According to binary-encounter-Bethe (BEB) theory on G0W0 levels//ωB97X-D3(BJ), gaseous W(CO)5(thf) (name: pentacarbonyl(tetrahydrofuran)tungsten) (remark: not checked against measurements) has a total cross section for ionization by electron impact at 8 eV of 0.396 Å², a total cross section for ionization by electron impact at 10 eV of 1.73 Å², a total cross section for ionization by electron impact at 12 eV of 2.95 Å², a total cross section for ionization by electron impact at 15 eV of 5.20 Å², a total cross section for ionization by electron impact at 20 eV of 11.8 Å² and a total cross section for ionization by electron impact at 30 eV of 22.3 Å².
According to a mean-field microkinetic model on optB88-vdW//rev-vdW-DF2 (worse than guessing on published processes), Ni(iPr-AMD)2/Al(CH3)2Cl/H2 thermal ALD of Ni2Al3 on Al-terminated Ni2Al3(10-11) (doses: 10 Pa for 2 s then 100 Pa for 10 s then 100 Pa for 10 s, with 5 s purges, iPr-amd: N,N'-diisopropylacetamidinate) (remark: this model missed its lab check; the precursor already loosens a ligand as it lands; the model has no sink for the precursor's carbon, so any that stays limits growth; saturation is unsure, as dense layers rebuild the surface; growth, with solid AlN favoured; the co-reactant alone keeps depositing its own metal) has a net GPC (Al, 400 °C) of 1.4 atoms/nm² and a net GPC (Ni, 400 °C) of 0.89 atoms/nm².
According to HSE, Cd on Ga's site next to a vacancy of Ga in zinc-blende GaP (F-43m) (in its lowest form at each charge) (remark: the pair may not be bound; not checked against measurements) has a biaxial strain coefficient of the defect formation energy ((001) plane, tensile positive), lowest value over all orientations, charge state -4, Fermi energy at the valence-band edge of 4 meV/%, a max. slope of formation energy vs. (001) biaxial tensile strain across orientational variants of the defect, q = -4, EF = VBM of 25 meV/%, a lowest slope of formation energy vs. tensile strain among defect orientations, uniaxial stress along [110], charge -4, Fermi level at the valence band maximum of 0 meV/% and a max. dE_f/dε over orientations (uniaxial stress ∥ [110], tensile ε > 0, q = -4, EF = E_VBM) of 17 meV/%.
According to HSE, the silicon–nitrogen complex (Si_Hf–N_O) in tetragonal hafnium silicate (I41/amd) (charge -2, spin 1/2, about C1 symmetry, nucleus: O with 2 Si at 1.64 to 1.77 Å and 1 Hf at 2.31 Å, 1.77 Å from the atom with the most spin) has a ¹⁷O A-tensor eigenvalue of smallest magnitude of -77.2 MHz, a ¹⁷O HFC principal value Aii (second largest in magnitude) of -77.2 MHz, a largest-magnitude principal value of the ¹⁷O hyperfine tensor of -99.4 MHz and an A_iso^core(¹⁷O) of 4.44 MHz.
According to BEEF-vdW on rev-vdW-DF2 geometries, an ordered monolayer of the phosphonic acid C11H25O4P (R-PO(OH)2 → RPO3H* + H*, R = 11-hydroxyundecyl, H* on a surface anion) on adsorbate-free rutile-type TiO2(110) (5.23 molecules/nm², 2 per cell) (remark: this kind of calculation missed its lab check; sensitive to the slab's thickness; such changes were mostly too negative; not every molecule is bonded to the surface; protons moved, so the layer isn't quite the equation's product) has a ΔΦ (vacuum level shift, no band bending) of -0.15 eV.
According to B3LYP-D4/C-PCM with 12 explicit outer waters, the aqueous [TeF4(OH)]⁻ ion (square-pyramidal, 2S+1 = 1) has an av. Te–F bond distance of 2.077 Å, an average Te–OH bond length of 1.920 Å, a number of H-bonds donated by the solute to the outer waters of 1 and a number of solute–outer water hydrogen bonds with the solute as acceptor of 6.
At the r²SCAN level, an O atom (bonded to 3 Zn; to 4 Zn without the defect; 1.63 Å from the defect) at interstitial H (charge +1; as a hydroxyl; nearest metals Zn at 2.3 Å, Zn at 2.4 Å, Zn at 2.8 Å, Zn at 2.8 Å and Zn at 2.8 Å) in amorphous In-Zn oxide (In:Zn = 1:5) (remark: not checked against measurements; a learned potential made the glass; without the cell's charged background, about 0.2 eV higher per unit of positive charge; with the core hole its sign may differ) shows an initial-state ΔBE(O 1s) vs. the O mean in the defect-free film of -0.03 eV and an initial-state O 1s core-level binding energy shift relative to the same atom in the defect-free structure of 0.09 eV.
At the r2SCAN ΔSCF level, a Zn atom (neighbours O at 2.03, 2.09, 2.10 and 2.15 Å; H at 1.76 Å; nearest metal Zn at 2.79 Å; 1.76 Å from the defect) at interstitial H (charge -1; as H on metal; nearest metals Zn at 1.8 Å, In at 2.0 Å, In at 3.3 Å, In at 3.3 Å and In at 3.4 Å) in amorphous In-Zn oxide (In:Zn = 5:1) (remark: not checked against measurements; a learned potential made the glass; usually not the lowest form at this charge; without the cell's charged background, about 0.2 eV higher per unit of positive charge) shows a ΔBE(Zn 2p) relative to the Zn mean in the defect-free film of -0.06 eV.
According to r²SCAN, Ta at the Σ7 (321)[-111] symmetric tilt grain boundary in fcc Ir (one solute atom per 0.83 nm²) (remark: not checked against measurements) has a surface binding energy of the solute relative to a substitutional site in bulk Ir, negative for binding, for the site inherited from the cleaved boundary of 0.10 eV.
At the PBE0-D3(BJ) on r2SCAN+rVV10 geometries level, the reaction As-Se + HCl → As-Cl + H-Se of one molecule with one As-Se bond in amorphous As2Se3 (at one 2.4 Å bond picked as typical, with the attacked As bonded to 3 Se, and the leaving Se to 1 Se and 1 As at an angle of 97° to the bond) (remark: barely checked against measurements; a learned potential made the glass; other bonds change too; probably about 0.2 eV too low, to judge by coupled cluster on molecules; the highest of 2 saddles; includes a lasting rearrangement of the glass) shows a relative TS energy ΔETS (w.r.t. the gas-phase reactant and guest-free glass) of 0.98 eV.
At the CCSD(T)//ωB97X-D3(BJ) level, the gas-phase dissociative electron attachment e⁻ + BMe2(acac) → BMe(acac)⁻ + CH3 (acac: acetylacetonato) (remark: not checked against measurements) shows a thermodynamic energy threshold E_thr at 0 K of 2.22 eV.
At the ωB97M-V//r2SCAN+rVV10 level, the reaction O-Zr(C5H5)(NMe2)2* + H2O → O-Zr(C5H5)(NMe2)(OH)* + HNMe2 (co-reactant's ligand exchange; following O-H* + ZrCp(NMe2)3 → O-Zr(C5H5)(NMe2)2* + HNMe2; the grafted Zr is bonded to two O of the surface) on monoclinic HfO2(-111) with hydroxyl coverages of 2.3 OH/nm² (terminal) and 2.3 OH/nm² (bridging) (1.31 nm² slab cell) (remark: r2SCAN+rVV10 missed its lab check on barriers; a higher saddle may lie on the way; the barrier may be largely the molecule's release from another site) shows a transition-state energy relative to the adsorbed state of 2.25 eV, an ETS relative to separated reactants of 0.91 eV and a ΔE‡_rev (adsorbed products) of 0.92 eV.
At the GGA-PBEsol level, Cu diffusing along the Σ11 (332)[1-10] STGB of fcc Al (remark: the same calculation in r2SCAN missed its lab check) shows an energy of Cu in the substitutional position above its ground-state configuration there of 0.23 eV, an excess energy of the Cu_Al–V_Al defect complex over the most favorable Cu state there of 0.50 eV and a ΔE of the Cu interstitial or interstitialcy vs. the most stable Cu configuration there of 0.00 eV.
According to LAK ΔSCF on r2SCAN geometries, an O atom (neighbours Ga at 1.82 Å (which has 4 O), Ga at 1.83 Å (4 O), In at 2.32 Å (5 O); 3.37 Å from the defect) at an O vacancy holding one H (charge +1; as H on metal; the missing O was bonded to 1 In and 2 Ga; nearest metals Ga at 1.9 Å, In at 2.2 Å, Ga at 2.3 Å, Ga at 3.1 Å and Ga at 3.7 Å) in amorphous In-Ga oxide (In:Ga = 1:2) (remark: not checked against measurements; a learned potential made the glass; without the cell's charged background, about 0.2 eV higher per unit of positive charge) has a ΔBE(O 1s) relative to the O mean in the defect-free film of 0.14 eV.
According to DD-r2SCAN, Si on Ge's site next to a vacancy of Ge in diamond-cubic Ge (Fd-3m) (net spin 1 μB at charge -1 and 2 μB at charge -2) (remark: the spin is unsure; the pair isn't bound at some charges; such values missed their lab check) has an emission FWHM at 0 K for electron capture in charge state -1 of 0.06 eV and an emission linewidth at 0 K for hole capture by the -2 charge state of 0.03 eV.
According to HSE, a Ge dangling bond with mixed back-bonding (two Si, one Ge) near SiO2-covered relaxed Si0.75Ge0.25(001) (1.4 Å into the Si0.75Ge0.25 from interface 1, total charge 0, reaction: Ge• + H2O → Ge-OH + H) (remark: one path at one site in one model; the bonds that change differ from those named; the released atom ends up bonded, not free; the products have a lower arrangement; not checked against measurements) has a FS energy referenced to the separated reactants, neutral dangling bond and gas-phase H2O of 1.11 eV.
According to PBEsol on r2SCAN geometries, Nb-site Li in amorphous NbN (average over sites) (remark: not checked against measurements; a learned potential made the glass; only 2 sites gave a value; sites were chosen for an easy hop of the host's atom) has a binding energy to a neighboring Nb vacancy (positive = attractive) of -0.02 eV.
At the HSE level, a silver interstitial in cubic ordered In0.25Al0.75P (P-43m) (alloy with ordered site occupancies) (remark: a lower state may be missing; this method missed its lab check) shows a highest stable charge state of 1 e.
At the PBEsol on r2SCAN geometries level, Cd_i diffusion in orthorhombic titanium disilicide (Cmcm) (b > c > a) (remark: not checked against measurements) shows an activation energy for migration in the [100] direction of 1.34 eV, a migration barrier within the (010) plane of 1.51 eV, an upper bound on the migration barrier for three-dimensional diffusion of 1.89 eV, a highest saddle-point energy along the Cd diffusion path relative to bulk Cd of 7.00 eV, a ΔE (true interstitial − most stable form, on a host atom's site) of 0.94 eV and a direct interstitial hopping barrier (no intermediate substitutional configuration) of 1.71 eV.
According to r2SCAN+rVV10, the ligand transfer F* + SiCl(CH3)3 → Cl* + SiF(CH3)3, which hands Cl to a top Zn atom (originally bonded to 5 F) on ZnF2(110) (1.65 nm² cell) (remark: not checked against measurements) has an adsorption energy before reaction (negative if bound) of -1.13 eV, a ΔE (separated reactants → separated products) of -0.50 eV, a reaction energy from the separated reactants to the adsorbed products, before desorption of -1.23 eV, a product desorption energy of 0.72 eV and a ΔEr between separated reactants and separated products, surface in its lowest-lying structure found of -0.65 eV.
At the ωB97X-D3(BJ) level, the gas-phase protolysis Pt(acac)2 + HN(CH3)2 → Pt(N(CH3)2)(acac) + Hacac (Hacac: acetylacetone (enol), acac: acetylacetonate) shows a r(Pt–O) of the reacting bond in the first reactant of 1.99 Å, a MBO(Pt–O) for the reacting bond in the first reactant of 1.21, an atomic charge of Pt in the first reactant from Hirshfeld population analysis of 0.34 e, a bond distance d(H–N) (reactant 2, reacting bond) of 1.01 Å and a H–N Mayer bond order in the second reactant (reacting bond) of 0.98.
At the binary-encounter-Bethe (BEB) theory on Hartree-Fock orbitals with an ωB97M-V threshold level, gaseous SeHMe (name: hydrido(methyl)selenium) (remark: this method missed its lab check) shows a peak value of the total electron ionisation cross-section Q_ion of 7.75 Å².
According to r²SCAN, a Ga atom (bonded to 4 O; 4.00 Å from the defect) at interstitial H (charge -1; as H on metal; nearest metals In at 1.9 Å, In at 2.1 Å, Ga at 2.8 Å, In at 3.0 Å and Ga at 3.0 Å) in In-Ga-Zn oxide (amorphous, 1:4:1 metal atomic ratio) (remark: such values missed their lab check; a learned potential made the glass; usually not the lowest form at this charge) has a ⁷¹Ga NMR quadrupolar coupling parameter C_Q of 14.6 MHz and an EFG tensor asymmetry of 0.39.
At the HSE level, boron replacing carbon in 3C-silicon carbide (μ_tot(q = +1) = 2 μB, μ_tot(q = 0) = 1 μB) shows a mass-weighted lattice relaxation ΔQ between the +1 and 0 charge states of 0.80 amu^½ Å and a largest shift in atomic position between the relaxed +1 and 0 charge states of 0.08 Å.